DFT results

We ran HSE06 on the ScRu4Sn6 (001) surface (space group I-42m) (14.6 Å thin film) (remark: doubtful: it includes the strain energy of another functional's geometry) and found that its specific surface energy is 1.6 J m⁻².
When the Ba4P2O (110) surface (space group Cmce) (6.5 Å thin film) is calculated with PET-MAD-S 1.6 (machine-learned potential), the specific surface energy is 0.5 J m⁻².
When the Cr2ZrS4 (001) surface (space group C2/m) (10.8 Å thin film) is calculated with BEEF-vdW (remark: doubtful: it includes the strain energy of another functional's geometry), the specific surface energy is 0.4 J m⁻².
We ran PBEsol on the In5Al (100) surface (space group Cmmm) (10.1 Å thin film) and found that its specific surface energy is 0.4 J m⁻².
When the Nb8Au (100) surface (space group I4/mmm) (19.3 Å thin film) is calculated with PBEsol, the specific surface energy is 3.0 J m⁻².
When the MgLu2Ge2 (100) surface (space group P4/mbm) (10.6 Å thin film) is calculated with PBEsol, the specific surface energy is 1.6 J m⁻².
When the ordered Sb2Se1.5Te1.5 (100) surface (space group Immm) (8.5 Å thin film) is calculated with LDA (remark: doubtful: it includes the strain energy of another functional's geometry), the specific surface energy is 0.4 J m⁻².
When the (10-10) surface of YHg3 (space group P63/mmc) (11.3 Å film) is calculated with PBEsol, the specific surface energy is 0.9 J m⁻².
When the MoPd5 (010) surface (space group Cmmm) (11.6 Å thin film) is calculated with LDA (remark: doubtful: it includes the strain energy of another functional's geometry), the specific surface energy is 1.9 J m⁻².
We ran HSE06 on the (11-20) surface of Fe3Ga2 (space group R-3m) (8.1 Å film) (remark: doubtful: it includes the strain energy of another functional's geometry) and found that its specific surface energy is 1.3 J m⁻².
We ran MACE-MPA-0 (machine-learned potential) on the (001) surface of Sc2NiCu6 (space group C2/m) (11.2 Å film) and found that its specific surface energy is 1.2 J m⁻².
When the Au5Sn4 (001) surface (space group I4/m) (6.1 Å thin film) is calculated with PET-OMat-S (machine-learned potential), the specific surface energy is 0.3 J m⁻².
We ran HSEsol on the (101) surface of LaCu2Zn4 (space group I4/mmm) (12.1 Å film) (remark: doubtful: it includes the strain energy of another functional's geometry) and found that its specific surface energy is 1.5 J m⁻².
When the KAgSe (100) surface (space group P4/nmm) (4.4 Å thin film) is calculated with HSE06, the specific surface energy is 0.3 J m⁻².
When the Ti2RuAu (110) surface (space group P4/mmm) (4.3 Å thin film) is calculated with r2SCAN, the specific surface energy is 1.8 J m⁻².
We ran HSE06 on the Sr2Pb (110) surface (space group Pnma) (9.1 Å thin film) (remark: doubtful: it includes the strain energy of another functional's geometry) and found that its specific surface energy is 0.6 J m⁻².